formula & system & theory & remark & quadrupole coupling C_Q of ¹⁷O [MHz] \\
\hline
amorphous InGaZnO4 (a-InGaZnO4) & O atom (bonded to 3 In and 1 Ga at 1.95 to 2.34 Å), defect-free, quenched sample 4 & LAK on r2SCAN geometries & such values missed their lab check; a learned potential made the glass & 1.76 \\